Computed values

When CsSc24As20Te8 in P3m1, no. 156 is calculated with r²SCAN, the mean surface energy of the equilibrium shape is 0.24 J/m², the share of the equilibrium shape on its main form of face is 71 %, the flatness of the equilibrium shape is 5.52, the elongation of the equilibrium shape is 1, the sphericity of the equilibrium shape is 0.57 and the formation energy of a 5 nm particle is -1.413 eV per atom.
We ran r²SCAN on NaLiY14Si16 in Pmm2, no. 25 and found that its mean surface energy of the equilibrium shape is 0.57 J/m², its share of the equilibrium shape on its main form of face is 65 %, its flatness of the equilibrium shape is 3.45, its elongation of the equilibrium shape is 1.27, its sphericity of the equilibrium shape is 0.67 and its formation energy of a 5 nm particle is -0.654 eV per atom.
We ran r²SCAN on La2EuO2 in I4/mmm, no. 139 and found that its mean surface energy of the equilibrium shape is 0.55 J/m², its flatness of the equilibrium shape is 1.28, its elongation of the equilibrium shape is 1, its sphericity of the equilibrium shape is 0.90 and its formation energy of a 5 nm particle is -2.282 eV per atom.
When SrMnO3 in Pnma is calculated with r²SCAN, the mean surface energy of the equilibrium shape is 0.87 J/m², the share of the equilibrium shape on its main form of face is 46 %, the flatness of the equilibrium shape is 1.07, the elongation of the equilibrium shape is 2.13, the sphericity of the equilibrium shape is 0.86 and the formation energy of a 5 nm particle is -2.507 eV per atom.
We ran r2SCAN+rVV10 on CsAg7Cd8 in P-31m and found that its mean surface energy of the equilibrium shape is 0.55 J/m², its share of the equilibrium shape on its main form of face is 48 %, its flatness of the equilibrium shape is 2.01, its elongation of the equilibrium shape is 1, its sphericity of the equilibrium shape is 0.82 and its formation energy of a 5 nm particle is 0.080 eV per atom.
When Li2WSiN4 in I-42m, no. 121 (face: (0 0 1)) is calculated with r2SCAN+rVV10, the mean surface energy of the equilibrium shape is 1.47 J/m², the share of the equilibrium shape on its main form of face is 44 %, the flatness of the equilibrium shape is 1.19, the elongation of the equilibrium shape is 1, the sphericity of the equilibrium shape is 0.87 and the formation energy of a 5 nm particle is -0.752 eV per atom.
We ran r²SCAN on LaNb3O9 in P63/m, no. 176 and found that its mean surface energy of the equilibrium shape is 0.41 J/m², its flatness of the equilibrium shape is 1, its elongation of the equilibrium shape is 2.05, its sphericity of the equilibrium shape is 0.86 and its formation energy of a 5 nm particle is -2.845 eV per atom.
When Na2ThI4Cl2 in P42/mnm (face: (0 0 1)) is calculated with r2SCAN+rVV10, the mean surface energy of the equilibrium shape is 0.15 J/m², the flatness of the equilibrium shape is 1.06, the elongation of the equilibrium shape is 1, the sphericity of the equilibrium shape is 0.91, the formation energy of a 5 nm particle is -1.643 eV per atom and the share of the equilibrium shape on {001} is 19 %.
When Hf7N8 in R-3m, no. 166 is calculated with r2SCAN+rVV10, the mean surface energy of the equilibrium shape is 1.17 J/m², the share of the equilibrium shape on its main form of face is 56 %, the flatness of the equilibrium shape is 3.17, the elongation of the equilibrium shape is 1, the sphericity of the equilibrium shape is 0.75 and the formation energy of a 5 nm particle is -1.764 eV per atom.
We ran r²SCAN on NaHf12Ru10Bi4 in P4/mmm, no. 123 and found that its mean surface energy of the equilibrium shape is 0.69 J/m², its share of the equilibrium shape on its main form of face is 72 %, its flatness of the equilibrium shape is 4.98, its elongation of the equilibrium shape is 1 and its formation energy of a 5 nm particle is -0.508 eV per atom.
Experimentally, Si3N4 (phase not stated) has a mean surface energy of 1.8 J/m² (clean powder surface). We ran r²SCAN on silicon nitride in P2/m, no. 10 and found that its mean surface energy of the equilibrium shape is 2.35 J/m², its share of the equilibrium shape on its main form of face is 27 %, its flatness of the equilibrium shape is 1.08, its elongation of the equilibrium shape is 1.23, its sphericity of the equilibrium shape is 0.91 and its formation energy of a 5 nm particle is -1.011 eV per atom.
We ran r²SCAN on Rb3Bi2ScO6 in P-3m1 and found that its mean surface energy of the equilibrium shape is 0.38 J/m², its share of the equilibrium shape on its main form of face is 28 %, its flatness of the equilibrium shape is 2.06, its elongation of the equilibrium shape is 1, its sphericity of the equilibrium shape is 0.86 and its formation energy of a 5 nm particle is -1.854 eV per atom.
As measured, In (I4/mmm) has a mean surface energy of 0.63 J/m² (generally measured just below melting point). We ran r2SCAN+rVV10 on indium in Cmcm, no. 63 and found that its mean surface energy of the equilibrium shape is 0.56 J/m², its share of the equilibrium shape on its main form of face is 31 %, its flatness of the equilibrium shape is 1.06, its elongation of the equilibrium shape is 1.02, its sphericity of the equilibrium shape is 0.94 and its formation energy of a 5 nm particle is 0.108 eV per atom.
We ran PBEsol on SrZr4N5 in C2/m, no. 12 and found that its mean surface energy of the equilibrium shape is 1.22 J/m², its share of the equilibrium shape on its main form of face is 63 %, its flatness of the equilibrium shape is 1.09, its elongation of the equilibrium shape is 1.02, its sphericity of the equilibrium shape is 0.83 and its formation energy of a 5 nm particle is -1.558 eV per atom.
We ran PBEsol on CsHf6Zr3N12 in P31m, no. 157 and found that its mean surface energy of the equilibrium shape is 0.54 J/m², its share of the equilibrium shape on its main form of face is 74 %, its flatness of the equilibrium shape is 6.28, its elongation of the equilibrium shape is 1 and its formation energy of a 5 nm particle is -1.486 eV per atom.
When Ra4Bi3 in I-43d, no. 220 (face: (1 0 0)) is calculated with r2SCAN+rVV10 (remark: with most of the surface rearranged), the mean surface energy of the equilibrium shape is 0.48 J/m², the share of the equilibrium shape on its main form of face is 58 %, the flatness of the equilibrium shape is 1, the elongation of the equilibrium shape is 1, the sphericity of the equilibrium shape is 0.93 and the formation energy of a 5 nm particle is -0.853 eV per atom.